## orthorhombic Sn3ZnO4 in Pmm2, no. 25
LDA results
hole mass (harmonic mean over directions): 0.581 m_e

## tetragonal MgRb2SiTe4 in I-42m, no. 121
mBJ results
hole mass (harmonic mean over directions): 1.322 m_e

## cubic AlCa2AsO6 in Fm-3m, no. 225
M11-L results
remark: doubtful
hole mass (harmonic mean over directions): 1.028 m_e

## monoclinic ZnCdMgO3 in Cm, no. 8
mTASK results
remark: doubtful
hole mass (harmonic mean over directions): 0.922 m_e

## cubic SnMg6O8 in Fm-3m, no. 225
MS1 results
remark: doubtful
hole mass (harmonic mean over directions): 1.607 m_e

## tetragonal AgCs2Cl in P4/mmm, no. 123
LDA results
hole mass (harmonic mean over directions): 0.383 m_e

## monoclinic Bi2BaS3O3 in Cm, no. 8
r²SCAN+D3(BJ) results
remark: doubtful
hole mass (harmonic mean over directions): 2.024 m_e

## monoclinic Al4Te3S in Cm, no. 8
rVV10 results
hole mass (harmonic mean over directions): 0.412 m_e
shear modulus (Hill average): 14.28 GPa
Young's modulus (Hill average): 36.21 GPa
highest zone-centre vibration of the computed cell: 430.0 cm⁻¹
energy of mixing from AlTe and AlS in the P-3m1 structure: 40.46 meV/atom
Poisson's ratio (Hill average): 0.268